DFT results

crystal  space group  system  method  remark  result
IrNiSi4  R-3m  -  OFR2  -  E_form -0.43 eV per atom
YTiPdCu  F-43m  -  r²SCAN+D3(BJ)-ATM  -  DOS within ~0.2 eV of E_F 0.984 states/eV per atom; mean Fermi velocity ⟨v_F⟩ 3.270 10⁵ m/s; spin polarization around the Fermi energy 39.99 %; largest local spin magnetic moment μ_spin 1.262 μ_B
Ba2Nb2O7  C2/m  +3% [010] uniaxial strain  DFT-PBEsol  without LO-TO splitting  highest optical phonon frequency at Γ 881 cm-1
CoPd3  P4/mmm  +2% biaxial (001) strain at constant perpendicular cell length  hybrid DFT (HSE06)  -  calculated band gap 0.00 eV